{"compound": "H-terminated Ge(111)", "system": "neutral B atom on Ge's site, cell cross-section 1.25 nm² parallel to the surface", "method": "r2SCAN+rVV10", "average B-host bond distance d_avg (surface atomic layer) [Å]": 2.14, "mean B–host bond distance with B in the 2nd atomic layer [Å]": 2.12, "mean B–host bond distance with B in the 3rd atomic layer [Å]": 2.14, "mean length of the B atom's bonds to the host (in the fourth atomic layer) [Å]": 2.15, "mean length of the B atom's bonds to the host (in the eighth atomic layer) [Å]": 2.16, "mean length of the B atom's bonds to the host (in the top atomic layer, without that site's H) [Å]": 2.10}